r2SCAN+rVV10 run on RbSnAs [P3m1] finished: electron mass (in the ab plane) = 0.12 m_e, electron mass (along c) = 0.14 m_e
r2SCAN run on BaBeTiO4 [Cm] finished: electron mass (at 17° from c) = 1.5 m_e, electron mass (at 17° from the normal to the bc plane) = 2.1 m_e, electron mass (along b) = 2.8 m_e
r2SCAN+rVV10 run on K2Th2S5 [Cmce] finished: electron mass (along c) = 0.56 m_e, electron mass (along b) = 0.56 m_e, electron mass (along a) = 9.9 m_e
r2SCAN+U run on Na2FeAlO4 [P2/m] finished: electron mass (along b) = 0.80 m_e
r2SCAN run on LiPaVO5 [C2/c] finished: electron mass (along b) = 1.8 m_e, electron mass (at 14° from the normal to the bc plane) = 2.6 m_e, electron mass (at 14° from c) = 11 m_e
r2SCAN+U run on Fe2PaTiO6 [P1] finished: electron mass (at 10° from [1−10]) = 18 m_e, electron mass (at 9° from [01−1]) = 29 m_e
r2SCAN run on Sm2Mo4O15 [P-1] finished: electron mass (at 8° from c) = 12 m_e, electron mass (at 17° from the normal to the bc plane) = 23 m_e
r2SCAN+rVV10 run on Sr5SnSe6 [C2/m] finished: electron mass (at 7° from [10−1]) = 0.42 m_e, electron mass (across that direction) = 0.41 m_e
r2SCAN run on SrThNb2O8 [I-4] finished: electron mass (in the ab plane) = 3.3 m_e, electron mass (along c) = 11 m_e
r2SCAN+rVV10 run on Cs4H2BrCl [P2/m] finished: electron mass (along b) = 0.53 m_e, electron mass (along a) = 0.53 m_e, electron mass (normal to the ab plane) = 0.59 m_e
r2SCAN+U+rVV10 run on WICl3 [C2/m] finished: electron mass (at 10° from the normal to the ab plane) = 2.1 m_e, electron mass (along b) = 4.6 m_e
r2SCAN+rVV10 run on C12H14O2S [P21] finished: electron mass (along b) = 1.1 m_e, electron mass (along a) = 6.0 m_e
r2SCAN+rVV10 run on Zn2P2S6 [R-3] finished: electron mass (in the ab plane) = 0.25 m_e, electron mass (along c) = 1.2 m_e
r2SCAN+U run on MnScWO6 [P42nm] finished: electron mass (in the ab plane) = 32 m_e
r2SCAN+U run on K3Ba2WO6 [P-1] finished: electron mass (at 13° from the normal to the ab plane) = 0.49 m_e, electron mass (at 11° from [110]) = 0.77 m_e, electron mass (at 7° from [1−10]) = 0.92 m_e
r2SCAN run on beta-Na2ThF6 finished: electron mass (along c) = 8.4 m_e